formula; method; remark; formation energy (against CH4(g) and H2(g)) [eV]
adsorbed CH3CH2CHC on Ru(10-15); r2SCAN+rVV10//rev-vdW-DF2; the same calculation in rev-vdW-DF2 missed its lab check; 2.39
CH3CHC adsorbed on Mo(321); RPBE//rev-vdW-DF2; the same calculation in rev-vdW-DF2 missed its lab check; 2.81